Calculated properties

| Formula | Space group | Case | Functional | Result |
|---|---|---|---|---|
| Au₂In | No. 194 | at 2.5 gigapascals | PBE | unit-cell edge length a 4.812 Å; D_calc 14.60 g/cm^3; average nearest-neighbor distance ⟨dNN⟩ 2.814 Å; average distance from the Au site to the atoms in its nearest-neighbour shell 3.049 Å |
| SiGe | Pmna | - | PBE | volume 22.1 Å3/atom |